DFT results

[PBEsol] AuLaSi in P63mc, hexagonal, neutral Vac_La center, 24-atom cell, from the pure elements: ΔEf = 4.40 eV
[r²SCAN] AsAu3Ba2Sn4 in P-4m2, tetragonal, neutral Au_Sn center (site 1 of 3), 30-atom cell, from the pure elements (remark: doubtful): ΔEf = 0.53 eV
[LDA] sudovikovite (PtSe2), Lu_Pt center, 1 in 9 (remark: doubtful: it includes the strain energy of another functional's geometry): energy of substitution = -1.74 eV
[r²SCAN] In3GaAs4 in P-4m2, Ge substituting for In (site 3 of 3), 1 in 12: unit-cell edge length a = 4.237 Å, c lattice constant = 23.98 Å, mean dopant-site bond length (CN = 4) = 2.514 Å, relative change in mean atomic volume = -0.382 %
[PET-OMAD-S (machine-learned potential)] Bi2Hf3P2Ti in P3m1, trigonal, (11-20) surface, 3.8 Å film: γ_surf = 1.16 J/m²
[PBEsol] Y2Sc5InN8 in C2/m, neutral Sc vacancy (site 3 of 3), 32-atom cell: calculated max. energy gap near EF = 0.542 eV, calculated energy gap between occupied and unoccupied states = 0.000 eV
[PET-MAD-S 1.6 (machine-learned potential)] CaGa2Ru in R-3m, rhombohedral: softest optical mode frequency at q = 0 (negative if unstable) = 109.3 cm-1
[PBEsol] As6Ga3In4P in P1, triclinic, neutral Vac_Ga center (site 3 of 3), 28-atom cell, from the pure elements: ΔEf = 3.20 eV
[HSE06] KLu2OP2Rb in I4mm, tetragonal: unit-cell edge length a = 6.406 Å, length of lattice vector b = 6.406 Å, c lattice constant = 17.09 Å, crystallographic density Dx = 5.233 g cm⁻³, average distance from each atom to its closest neighbor = 2.683 Å, average distance from Rb to its 14 nearest neighbors = 3.730 Å
[HISS] Si3Yb5 in P63/mcm, hexagonal, (10-11) surface, 7.1 Å film: calculated bandgap = 0.00 eV
[r²SCAN] NV3Zn2 in P4132, cubic, (001) surface, 9.7 Å film: γ_surf = 2.88 J/m²
[PBEsol] Fe8ScTi3 in R3m, rhombohedral, Mo_Fe center (site 1 of 4), 1 in 24 (remark: doubtful): density of states N(E) averaged over approximately EF ± 0.4 eV = 1.063 states/eV per atom, spin polarization near the Fermi level = -10.20 %, total spin moment ms of the cell = 28.92 Bohr magnetons, maximum site-projected spin moment = 1.664 Bohr magnetons
[HISS+SOC] AsSbSnZn in Cc, monoclinic, (010) surface, 12.9 Å film: calculated direct band gap = 1.252 eV
[r2SCAN+D3(BJ)-ATM] SnTe5 in P2/m, monoclinic, (100) surface, 5.5 Å film: IP = 5.67 eV
[PBEsol] CaMgNiGe2 in I-4m2, Zr substituting for Ca, 1 in 5: density of states N(E) averaged over approximately EF ± 0.4 eV = 0.345 states/eV per atom
[r²SCAN] MoReSe6Ta, As_Se center (next to 1 Mo and 2 Re) in a sheet, 1 in 18 (remark: doubtful): EA = 5.20 eV
[r²SCAN] BiCaIn2 in P4/mmm, tetragonal: density of states N(E) averaged over approximately EF ± 0.4 eV = 0.425 states/eV per atom
[PBEsol] Co3Ir3Mo2 in P-6m2, hexagonal, Mn_Mo center (site 1 of 2), 1 in 6: density of states N(E) averaged over approximately EF ± 0.4 eV = 0.893 states/eV per atom, spin polarization near the Fermi level = 13.70 %, total spin moment ms of the cell = 6.134 Bohr magnetons, maximum site-projected spin moment = 2.287 Bohr magnetons
[MVS] CN3Zr4 in P4/mmm, tetragonal, (110) surface, 6.9 Å film (remark: doubtful): density of states N(E) averaged over approximately EF ± 0.2 eV = 0.218 states/eV per atom
[r2SCAN+rVV10] Rh5Ti in Cmmm, orthorhombic, Mn_Ti center, 1 in 6: energy of substitution = 1.76 eV
[HSE06] Ag2CaSe2 in P-3m1, trigonal, (11-20) surface, 6.4 Å film: average distance from each atom to its closest neighbor = 2.693 Å, z_max − z_min of the slab's atomic positions = 4.609 Å, shortest interatomic distance = 2.639 Å
[r²SCAN] AgCo4Ta in F-43m, cubic, Au_Ag center, 1 in 4: density of states N(E) averaged over approximately EF ± 0.4 eV = 0.959 states/eV per atom, spin polarization near the Fermi level = -54.36 %, total spin moment ms of the cell = 21.93 Bohr magnetons, maximum site-projected spin moment = 1.621 Bohr magnetons
[r²SCAN] AsCa2PSn2 in P4mm, tetragonal, (110) surface, 8.9 Å film (remark: doubtful: the k-mesh, or the interpolation on it, may be too coarse): E_vac − EF = 3.67 eV
[PBEsol] Al5Ga2P7 in Imm2, orthorhombic, neutral Al_i center, 28-atom cell, from the pure elements: ΔEf = 3.46 eV
[B1WC] Cs2F6IrK in Fm-3m, cubic, Sb_Ir center, 1 in 4: calculated max. energy gap near EF = 4.221 eV, calculated energy gap between occupied and unoccupied states = 4.221 eV
[r²SCAN] AlSi5Sr4Zn2 in P-6m2, hexagonal, Hg_Zn center, 1 in 6 (remark: doubtful: the cells may differ in a second way, such as a distortion that only some of them made, so their differences needn't come from the stated change): unit-cell edge length a = 4.228 Å, c lattice constant = 18.74 Å
[EAM (force field)] NiCu3 in R-3m, (11-20) surface, 5.0 Å film: γ_surf = 2.45 J/m²
[MACE-MPA-0 (machine-learned potential)] ordered Sc0.6Ga0.4N in Immm, orthorhombic, (010) surface, 4.4 Å film: γ_surf = 1.06 J/m²
[WC] C15Hf2Nb16 in P1, triclinic, far pair: density of states N(E) averaged over approximately EF ± 0.4 eV = 0.312 states/eV per atom
[PBEsol] Hf4Zr3C2N5 in I4mm: C33 = 581.3 GPa, C44 = 148.6 GPa, Poisson's ratio (Hill) = 0.227
[LDA] V8N in P42/mnm: density of states N(E) averaged over approximately EF ± 0.4 eV = 1.059 states/eV per atom
[rVV10] ReS4Ta in P-1, triclinic, Br_S center (site 3 of 4), 1 in 24: density of states N(E) averaged over approximately EF ± 0.4 eV = 0.293 states/eV per atom